DFT results

* amorphous Al2O3 surface at a coverage of 7.2 F atoms per nm², surface Al atom (bonded to F and 3 O; 1.5 Å below the adsorbate-free surface's top heavy atom) beside reacted SiHCl3 (split into Cl2HSi (on O) and Cl (on Al)), surface concentration Γ = 0.90 nm⁻²: HSE06 ΔSCF on r²SCAN+rVV10 geometries (remark: its lab check passed, but had no case like this; one small patch, and a learned potential made the glass; the surface is metastable, as it has a lower form; its calibration, in a metal, may not carry over; other products may be lower) BE(Al 2p3/2) relative to E_vac of the surface prior to adsorption (single-line experimental calibration) 81.02 eV